Crystal & Theory & Remark & Thermochemical reaction threshold ΔE(0 K) [eV] \\
\hline
dissociative (e,2e) ionization of gas-phase BF(OH) to OH⁺ and neutral BF & B2GP-PLYP-D3(BJ)//ωB97X-D3(BJ) & not checked against measurements & 17.03 \\